Simulation summary

r²SCAN gives sodium copper gold arsenide (Na4CuAuAs2) (space group C2/m, #12) a shortest Cu–As bond length of 2.34 Å, a shortest Au–As bond length of 2.50 Å and a shortest Na–As bond length of 3.00 Å.
r²SCAN+rVV10 gives lithium promethium zirconium selenide (Li3Pm3ZrSe8) (space group R-3m, #166) a shortest Zr–Se bond length of 2.72 Å, a shortest Li–Se bond length of 2.81 Å and a shortest Pm–Se bond length of 2.90 Å.
r²SCAN+rVV10 gives Sn2GeSe3 (space group Immm) a shortest Ge–Se bond length of 2.83 Å and a shortest Sn–Se bond length of 2.94 Å.
r²SCAN gives Hf5NbIn2 (space group I4/mmm) a closest Hf–Hf contact distance of 3.09 Å, a shortest Hf–Nb bond length of 3.09 Å and a closest In–In contact distance of 3.09 Å.